First-principles data

compound	space group	method	result
orthorhombic Mg3SnSe2Te2	Pmmm	GGA-PBEsol	heat of formation -0.80 eV/atom
monoclinic InGa2AlSb4	Cm	SevenNet-0 (machine-learned potential)	lowest optical-branch frequency at the BZ center (negative for an imaginary mode) 41.94 cm⁻¹